First-principles data

tetragonal ordered Hf0.25Zr0.75S2 [P-4m2] by LDA → electron effective mass 0.22 m0
GeSiO4 [P321], -2.4% biaxial strain in the (0001) plane, other dimensions held by GGA-PBE → electron effective mass 0.55 m0